Simulation summary

r2SCAN meta-GGA predicts that NiRh6Pt in P4/mmm has a V_zz(Ni) of -1.00 ×10²¹ V/m², a Ni-site field-gradient asymmetry parameter of 0.00, a magnitude of e²qQ/h at the Ni site of 3.92 MHz and a highest ν_NQR(Ni) of 1.96 MHz.
r²SCAN+rVV10 gives monoclinic BiSmK2Se4 in P2/m a V_zz(Bi) of 4.59 ×10²¹ V/m², a Bi-site field-gradient asymmetry parameter of 0.53, a magnitude of e²qQ/h at the Bi site of 46.9 MHz and a highest ν_NQR(Bi) of 7.64 MHz.
r2SCAN meta-GGA gives monoclinic PdRh2CoLa8 in P2/m a V_zz(Co) of -8.75 ×10²¹ V/m², a Co-site field-gradient asymmetry parameter of 0.32, a magnitude of e²qQ/h at the Co site of 88.8 MHz, a highest ν_NQR(Co) of 18.8 MHz, a V_zz(Rh) of -10.5 ×10²¹ V/m² and a Rh-site field-gradient asymmetry parameter of 0.96.
r²SCAN+rVV10 gives SrCuBiSb in P4/nmm a V_zz(Sr) of 0.52 ×10²¹ V/m², a Sr-site field-gradient asymmetry parameter of 0.00, a magnitude of e²qQ/h at the Sr site of 3.82 MHz, a highest ν_NQR(Sr) of 0.637 MHz, a V_zz(Cu) of -0.40 ×10²¹ V/m² and a Cu-site field-gradient asymmetry parameter of 0.00.
r2SCAN meta-GGA gives Pd3GaSn in P21/m a V_zz(Ga) of -5.09 ×10²¹ V/m², a Ga-site field-gradient asymmetry parameter of 0.95, a magnitude of e²qQ/h at the Ga site of 21.0 MHz, a highest ν_NQR(Ga) of 12.0 MHz, a V_zz(Sn) of -12.3 ×10²¹ V/m² and a Sn-site field-gradient asymmetry parameter of 0.10.
r2SCAN meta-GGA predicts that La4PdIn in F-43m has a V_zz(Pd) of 13.5 ×10²¹ V/m², a Pd-site field-gradient asymmetry parameter of 0.00, a magnitude of e²qQ/h at the Pd site of 216 MHz, a highest ν_NQR(Pd) of 64.7 MHz, a V_zz(In) of 7.90 ×10²¹ V/m² and an In-site field-gradient asymmetry parameter of 0.00.
r2SCAN meta-GGA gives tetragonal SnUN in P4/nmm a V_zz(Sn) of -16.9 ×10²¹ V/m², a Sn-site field-gradient asymmetry parameter of 0.00, a V_zz(N) of 0.41 ×10²¹ V/m², a N-site field-gradient asymmetry parameter of 0.00, a magnitude of e²qQ/h at the N site of 0.203 MHz and a highest ν_NQR(N) of 0.152 MHz.
r²SCAN+U predicts that NH4NiGa2(PO4)3·2H2O in C2/c has a V_zz(N) of -0.98 ×10²¹ V/m², a N-site field-gradient asymmetry parameter of 0.83, a magnitude of e²qQ/h at the N site of 0.485 MHz, a highest ν_NQR(N) of 0.465 MHz, a V_zz(Ni) of 0.49 ×10²¹ V/m² and a Ni-site field-gradient asymmetry parameter of 0.75.